According to HSE06 on r2SCAN geometries, an O atom (bonded to 2 In and 1 Zn; to 2 In and 2 Zn without the defect; 3.93 Å from the defect) at interstitial H (charge -1; as a hydroxyl; nearest metals Zn at 2.3 Å, Zn at 2.3 Å, Zn at 2.5 Å, In at 2.7 Å and In at 3.1 Å) in a-InGaZnO (In:Ga:Zn = 4:2:3) (remark: such values missed their lab check; a learned potential made the glass; it may ionize in a larger cell; metals trap two of the electrons, and in HSE06 such forms are almost never as stable as charge +1) has a quadrupole coupling C_Q of ¹⁷O of 5.23 MHz. At the PBEsol on r2SCAN+rVV10 geometries level, Sc in place of Al paired with O in place of N at the 180° domain wall on (21-30) in wurtzite AlN (an IDB* with a kink every 2½ cells, whose step moves those kinks, charge +1, defect at (0.333, 0.667, 0) and (-0.333, 0.333, 0) of the non-polar parent's cell, one defect per 82 Å² of wall) (remark: not checked against measurements; uncorrected for its images' field, which can attract the wall) shows a highest overall climb for the wall to pass the defect (easier direction) of 1.178 eV and a highest overall climb for the wall to pass the defect (harder direction) of 1.182 eV. At the rev-vdW-DF2 level, SiH3(NMe2) adsorbed on bare Cu(100) (coverage 0.99 per nm², intact) shows a shortest bond from adsorbate H to surface Cu of 1.62 Å. According to ωB97M-V//r2SCAN+rVV10, bis(cyclopentadienyl)dihydridomolybdenum adsorbed on a full inhibitor layer of bis(dimethylamino)dimethylsilane (bound by SiMe2(NMe2)2 + H* → SiC4H12N* + C2H7N; 2.1 per nm²) on amorphous SiO2 with 4.1 OH per nm² (1.45 nm² cell) (remark: not checked against measurements; one patch of a glass that a learned potential made; the slab has a lower form) has a molecular adsorption energy (negative if bound) of -0.90 eV.